DFT results

Al7CuSr2 (I4/mmm)
functional: r²SCAN
energy of formation: -0.29 eV per atom

Sn2Nb (Fddd), (001) surface
functional: r²SCAN
surface energy: 1.06 J/m²

Ca3CdFe12Ti16O48 (R3)
functional: r²SCAN+U
volume: 10.4 Å³ per atom

C14 Laves phase Cu3Mg2Si
functional: r²SCAN
net moment: 0.00 μB per atom

ordered ZrSn0.125Si0.875 (P-1)
functional: r²SCAN
mean energy of a set of vacancies: 1.81 eV

ZnCe2 (C2/c)
functional: r²SCAN
density: 7.83 g/cm³
energy above competing phases: 17 meV/atom
cohesive energy: 3.30 eV/atom
states at Fermi level: 1.39 per eV per atom

Sc2Ba3O5Te (P4/mmm)
functional: HSE
theoretical band gap: 2.73 eV

orthorhombic FeLuO3, (121) surface
functional: r²SCAN
adsorption energy of whole H2 in r2SCAN: -0.22 eV